First-principles data

| Compound | Symmetry | Functional | Remark | Enthalpy of formation [eV per atom] |
|---|---|---|---|---|
| Au3Ba4Cu | P-6m2, hexagonal | r²SCAN | - | -0.5 |
| N2ScY | Pmmm, orthorhombic | r²SCAN | - | -2.1 |
| Co2Ni2GeSi | P4mm | PBEsol | - | -0.3 |
| CuInN2Ti4 | P-6m2, hexagonal | HSE06 | doubtful: it includes the strain energy of another functional's geometry | -1.1 |
| BaY | P-3m1, trigonal | PET-OMat-S (machine-learned potential) | - | 0.2 |
| As2Ti | P6422, hexagonal | r²SCAN | - | -0.5 |
| Ir3RuSc6Tl2 | I4mm, tetragonal | PET-OMat-S (machine-learned potential) | - | -0.7 |
| AsKLi2 | R-3m, rhombohedral | PBEsol | - | -0.6 |